DFT results

Calculations on LiBiO3 [R-3c] with GGA-PBE yield an electron effective mass m* of 0.55 m0. With GGA-PBEsol, we obtain for TiHfPbSrO6 [Pmm2] (under uniaxial strain of -2.4% in the [100] direction) (remark: doubtful) an electron effective mass m* of 0.85 m0. Calculations on ScB6N7 [Fmm2] (on the lattice of AlB6N7) with r2SCAN+D3(BJ) yield an electron effective mass m* of 0.70 m0. Calculations on ZnMg5Se6 [Cmmm] with GGA-PBEsol (remark: doubtful) yield an electron effective mass m* of 0.19 m0. Calculations on ordered Mg0.375Zn0.625S [Pm] with LDA yield an electron effective mass m* of 0.19 m0. With PBE+D3(BJ), we obtain for ordered ZnS0.2Se0.4Te0.4 [R3m] an electron effective mass m* of 0.08 m0. With GGA-PBE, we obtain for ordered Mg0.5Zn0.5Te [P3m1] an electron effective mass m* of 0.12 m0. Calculations on ordered Sn0.125Si0.875C [P3m1] with GGA-PBEsol yield an electron effective mass m* of 0.37 m0.